First-principles data

- ordered ZnSe0.25S0.75 (P-43m), interstitial Ta, atomically ordered alloy: r²SCAN with HSE06 band edges (remark: a lower state may be missing; a further charge may be stable) lowest thermodynamically stable charge state -1 e
- Pd2Al3 (P-3m1), D513 structure, in shear on (10-11) along [-12-10], other stresses relaxed: r²SCAN (remark: the indices depend on the axes' setting, which may be turned 180° about c from the usual one) minimum acoustic wave modulus ρv_min² (14% shear strain) 24.4 GPa, minimum acoustic wave modulus ρv_min² (21% shear strain) 9.6 GPa
- decomposition of TiI4* into TiI3* and I* over Si-terminated C54 TiSi2(111) with CH3 preadsorbed at 8.8 × 10¹⁴ cm⁻², slab area 1.36 × 10⁻¹⁴ cm² per cell: r²SCAN+rVV10//rev-vdW-DF2 (remark: the same calculation in rev-vdW-DF2 missed its lab check on clean surfaces' barriers; the surface itself rearranges; the layer rearranges into a higher form than its reference, and a lower one may exist; may include a further rebuilding of the surface) transition-state energy relative to the adsorbed reactant 1.21 eV, Ea,app (from the gas-phase reactant) 0.51 eV
- polar orthorhombic (Pca21) Hf0.5Zr0.5O2 with Lu on 6.25% of the cation sites and compensating vacancies on 1.56% of the O sites, clamped to the polar phase's (001) plane at +2% biaxial strain, in its own lowest orientation, one quasi-random Hf15Zr15Lu2O63 cell: LDA (remark: not checked against measurements) smallest of the three pseudocubic lattice parameters 4.942 Å, intermediate pseudo-cubic cell parameter 5.107 Å, largest pseudocubic lattice parameter 5.305 Å
- ordered Mg0.75Cd0.25Te (P-43m), Ir replacing Cd, atomically ordered alloy: HSE06 luminescence band width at room temperature for capture of a hole by the defect with charge -1 0.32 eV
- aqueous cleavage of the Zn-O bond of Zn(OH)(H2O)2-OZn(OH)(H2O)2 (a cluster model of an oxide of In, Ga, Zn or Sn, such as IGZO or ITO) by two HF, extra explicit H2O: 3, etchant: 1 mol/L, preassociated, pathway: metal binds incoming ligand first: ωB97M-V/SMD//B3LYP-D4 (remark: this method missed its lab check; the metal has fewer neighbors than in many solids, so may react far more easily than its film; the metal may hold too few waters; ωB97M-V's barriers on metals are below measured ones; forms with a further bridge, which can be much lower, were left out) overall free-energy barrier ΔG‡ (25 °C, largest climb from the reactants or any earlier minimum) 37.3 kJ/mol, log10 of the Eyring rate constant per bond (s⁻¹) at 25 °C and 1 M preassociated etchant 6.3
- HfZrO4 (Pc), Sr on Hf's site next to Ta on Hf's site, polar orthorhombic phase, Hf and Zr in alternate (001) planes, charge 0, spin 1/2, about C1 symmetry, nucleus: Zr with 7 O at 2.01 to 2.33 Å, 2.1 Å from the atom with the most spin: PBEsol on HSE06 geometries (remark: this charge is never the stable one; the isotropic part is numerically unsure by about 3 MHz; the isotropic part lacks core polarization) ⁹¹Zr isotropic hyperfine coupling constant 10.8 MHz
- amorphous oxide with a metal composition of In:Ga:Zn = 10:1:1, In atom (bonded to 5 O at 2.02 to 2.36 Å), pristine structure from quench run 7: r²SCAN with semicore states (remark: such values missed their lab check, which had only other elements; a learned potential made the glass) QCC C_Q for In-115 333 MHz
- the reaction SiCl3N(C(CH3)(NCH3))(CH3)* → SiCl2N(C(CH3)(NCH3))(CH3)* + Cl* on Co/Si-terminated CoSi2(110): RPBE//rev-vdW-DF2 (remark: a lower, chelated state may have been missed; the saddle is mainly another motion than the bond's breaking; the reactant is unbound in this method, so this means little) transition-state energy relative to the adsorbed reactant 1.20 eV
- monoclinic ZrO2, space group P21/c, with Y on 6.25% and Nb on 6.25% of cation sites, lattice-matched to the polar phase's (001) plane under +2% biaxial strain, own minimum-energy orientation, cation disorder from a single Zr28Y2Nb2O64 SQS: PBEsol (remark: not checked against measurements) total energy difference with respect to the Pca2_1 ferroelectric film -75.7 meV per formula unit
- Mo2C (Pbcn), Mn replacing Mo: PBEsol on r²SCAN geometries Mn magnetic moment 2.20 μ_B
- indium zinc oxide (amorphous, 1 In per 5 Zn), Zn atom (bonded to 4 O at 1.98 to 2.13 Å), pristine structure from quench run 5: LAK on r²SCAN geometries (remark: such values missed their lab check; a learned potential made the glass) ⁶⁷Zn C_Q 12.1 MHz